First-principles data

With r2SCAN with HSE06 band edges, we obtain for In_Cd in CdSO4·H2O (#14) (in the growth that favours it most) a formation energy with Fermi level in mid gap of 0.26 eV.

With r2SCAN with HSE06 band edges, we obtain for N_O in PdB2O4 (#122) (site 16e at 0.07 0.66 0.25, in the growth that favours it most) a formation energy with Fermi level in mid gap of 3.28 eV.